DFT results

DFT-LDA gives an isolated sheet of As₃I₃Te₂W₄ in Pm, no. 6 (1-layer) (remark: doubtful) a workfunction of 4.7 eV.
DFT (PBE) predicts that AlGaSb₂ in Cm, no. 8 has a softest optical mode frequency at q = 0 (negative if unstable) of 47.48 cm^-1.
WC predicts that Ba₂BiCl₂O₄Sb in Amm2, no. 38 has a ΔH_f of -2.1 eV/atom.
DFT-LDA gives the neutral silicon vacancy (site 4 of 4) in Ge₂Si in P3m1, no. 156 (48 atoms/cell) a highest spin magnetic moment among all atomic sites of 0.000 Bohr magnetons.
DFT (PBEsol) gives carbon on the nitrogen site (site 3 of 8) in GeN₈Si₅ in Pm, no. 6 (sublattice concentration 1/16) a unit cell dimension a of 7.678 Å, a length of lattice vector b of 2.954 Å, a cell parameter along the c axis of 7.745 Å, an avg. dopant–NN distance (3 neighbors) of 1.826 Å and a relative change in mean atomic volume of 1.120 %.
r2SCAN meta-GGA predicts that the (100) surface of MoTaW in Fmm2, no. 42 (slab thickness = 4.8 Å) has a density of states N(E) averaged over approximately E_F ± 0.2 eV of 1.278 states/eV per atom.
DFT-LDA gives the (11-20) surface of CoAl2 in P-3m1 (6.9 Å film) a workfunction of 4.3 eV.
DFT (PBEsol) gives Mn substituting for Fe (next to 8 Fe) in Fe9Co7 in Pm-3m (1 in 18) a unit cell dimension a of 5.603 Å, an avg. dopant–NN distance (8 neighbors) of 2.432 Å and a relative change in mean atomic volume of 0.176 %.
WC gives the (001) surface of rutile CrO₂ in P4₂/mnm, no. 136 (slab thickness = 7.2 Å) a net magnetization of 0.7 Bohr magnetons per atom.
r2SCAN meta-GGA gives a film, in (111) orientation, of Ag (roughly 12 angstroms thick) a density of states N(E) averaged over approximately E_F ± 0.2 eV of 0.268 states/eV per atom.
DFT (PBEsol) predicts that the (010) surface of CoSi₄Ti in Amm2, no. 38 (slab thickness = 6.9 Å) has a density of states N(E) averaged over approximately E_F ± 0.2 eV of 0.419 states/eV per atom.
DFT (PBE) predicts that the neutral oxygen vacancy (next to 1 Nb and 2 Ti) in NbO₄Ti in P4̄2₁m, no. 113 (24 atoms/cell) has a density of states N(E) averaged over approximately E_F ± 0.4 eV of 0.580 states/eV per atom.